First-principles data

PBEsol ΔSCF on r2SCAN+rVV10 geometries predicts that an F atom (bonded to C; one of 3 alike) of intact adsorbed CF3COOH on fluorinated monoclinic HfO2(-111) with a surface F density of 18.3 × 10¹⁴ cm⁻² (surface concentration Γ = 0.76 nm⁻²) (remark: not checked against measurements; the surface is metastable, as it has a lower form; a bond of the surface opens) has a F 1s core-electron binding energy shift (ΔCEBE) relative to F bound to C in an isolated CF3COOH molecule of -0.15 eV.

optB88-vdW//rev-vdW-DF2 gives Al(CH3)2F* → Al(CH3)F* + CH3* on Rh(211) (remark: this method puts whole depositions too far uphill) a reaction energy with each species adsorbed separately of -0.27 eV.

DFT-PBEsol gives a freestanding 2.94-nm-thick (100)-oriented thin film of cobalt metal [Fm-3m, cubic] (17-layer slab at 300 K, current in the [001] direction) (remark: not checked against measurements; a lower magnetic state may have been missed) a ballistic conductance divided by width (Gb/W) of 57.3 G₀/nm, a ballistic electrical conductance divided by cross-section area of 1.51 ×10¹⁵ S/m², a (G_bal/A)/(G_bal/A)_bulk of 0.866, a conductivity relative to bulk at the same constant relaxation time of 0.837 and a G↑/(G↑ + G↓) in the ballistic limit (↑ = majority spin) of 32 %.

HISS predicts that O-site F adjacent to O-site C in α-quartz silicon(IV) oxide [P3221, trigonal] (net magnetization 1 μB (q = 0), 0 μB (q = -1)) (remark: this method missed its lab check) has a trap level Et − Ev (0/-) of 5.27 eV and a trap depth Ec − Et (0/-) of 3.71 eV.

hybrid DFT (HSE06) gives an Al vacancy adjacent to Al-site Zn in corundum (aluminum(III) oxide) (charge -2, spin 1, about C1 symmetry, nucleus: Al with 6 O at 1.80 to 2.06 Å, 1.87 Å from the atom with the most spin) (remark: the isotropic part lacks core polarization) an isotropic hyperfine parameter a for ²⁷Al of -9.58 MHz and an axial part b of the aluminum-27 hyperfine interaction (A∥ = A_iso + 2b) of 0.58 MHz.

DFT (r2SCAN) predicts that O interstitial at the a+c mixed threading dislocation core in aluminium nitride [P63mc, hexagonal] (b = (1/3)⟨11-23⟩, u = [0001], gliding on (1-100), lowest-energy core of those found, linear defect density 1/(10.0 Å)) (remark: not checked against measurements) has a charge transition level ε(+1/0) at the dislocation core, relative to the bulk VBM of 1.20 eV, a charge transition level ε(0/-2) at the dislocation core, relative to the bulk VBM of 2.43 eV, a Fermi level above the bulk VBM at which the defect in the bulk changes between charge states +2 and 0 of 1.23 eV and a Fermi level above the bulk VBM at which the defect in the bulk changes between charge states 0 and -2 of 2.70 eV.

PBEsol on HSE06 geometries gives a substitutional Mn atom in diamond (carbon) (charge +1, spin 1, about C3v symmetry, nucleus: Mn with 12 C at 1.77 to 2.56 Å, part of the defect and with the most spin) (remark: not checked against measurements) a nuclear quadrupole coupling constant of ⁵⁵Mn of 1.17 MHz.

HSE06 on r2SCAN geometries predicts that a Ga atom (with a share of the trapped electrons; neighbours O at 1.85, 1.88 and 1.95 Å; nearest metal Zn at 2.50 Å; 1.69 Å from the defect) at an O vacancy with one H 2.2 Å away (charge -1; as H on metal; the missing O was bonded to 1 Ga and 2 Zn; the metals nearest to the vacant site are Zn at 1.6 Å, Ga at 1.7 Å, Zn at 1.7 Å, Zn at 2.7 Å and Zn at 3.3 Å) in amorphous InGaZnO4 (a-InGaZnO4) (remark: such values missed their lab check; a learned potential made the glass; it may ionize in a larger cell; metals trap two of the electrons, and in HSE06 such forms are almost never as stable as charge +1) has a ⁷¹Ga quadrupole coupling constant (C_Q) of -22.1 MHz and an asymmetry parameter of the nuclear quadrupole interaction of 0.60.

PBEsol on HSE06 geometries predicts that Ti-site Re in antiferrodistortive strontium titanium trioxide (charge +1, spin 1, about C1 symmetry, nucleus: O with 1 Re at 1.94 Å, 1 Ti at 2.02 Å and 2 Sr at 2.69 to 2.79 Å, 1.94 Å from the atom with the most spin) (remark: some of the distortion may be the host's own) has a ¹⁷O hyperfine coupling (Axx + Ayy + Azz)/3 of 0.70 MHz, a uniaxial hyperfine constant b of the oxygen-17 nucleus (A∥ = a + 2b) of -4.42 MHz, a ¹⁷O CQ of -1.77 MHz and a Voronoi spin population of the atom of 0.062 electrons.

DFT (r2SCAN) gives the C self-interstitial adjacent to Si-site Sc in 4H-carborundum (4H stacking, defect charge +1, Si site with 4×C at 1.88 to 1.89 Å plus C site with 4×Si at 1.89 Å) (remark: such values missed their lab check) an initial-state chemical shift of the carbon 1s binding energy for one atom 4.2 Å from the centre of the defect, referenced to the perfect lattice of 0.64 eV.

PBEsol ΔSCF on r2SCAN+rVV10 geometries gives an Al atom (in C4H10AlO; bonded to C and O, and to 3 O of the surface) of reacted AlMe2(OiPr) (split into C4H10AlO (on Ga and O) and CH3 (on Ga)) on pristine β-Ga2O3(010) (surface concentration Γ = 0.73 nm⁻²) (remark: its lab check passed, but had no case like this; the surface is metastable, as it has a lower form; its calibration, in a metal, may not carry over; other products may be lower) an Al 2p3/2 binding energy (referenced to the vacuum level of the adsorbate-free surface, calibrated to one measured line) of 78.92 eV.

rev-vdW-DF2 gives the reaction Ru(acac)2(CO)2* → Ru(acac)2(CO)* + CO* on Ru(0001) precovered with 5.0 CH3 per nm² (1.59 nm² cell, acac: acetylacetonate) a transition-state Ru–C bond length for the bond being broken of 2.90 Å, a magnitude of the imaginary frequency at the transition state in the rigid-slab approximation of 72 cm⁻¹, a Bader charge on the adsorbate in the transition state (net) of -1.31 e and a zero-point vibrational energy correction to the forward reaction barrier of -0.01 eV.